Ta₈Nb₂MoW in #139 by PBEsol => DOS within ~0.4 eV of EF 1.132 states/eV per atom, mixing enthalpy with respect to P4/mmm Ta₄NbW and P4/mmm Ta₄NbMo 0.844 meV/atom
MgZrRh in #62, Pd_Rh, substituted fraction x = 1/8 by HISS => DOS within ~0.4 eV of EF 0.465 states/eV per atom
Y₃CuO in #63, Va_O⁰, supercell size: 30 atoms by PBEsol => DOS within ~0.4 eV of EF 0.837 states/eV per atom
Ca3AlO in Pm-3m, Na substituting for Ca, 1 in 24 by SOGGA => DOS within ~0.4 eV of EF 0.557 states/eV per atom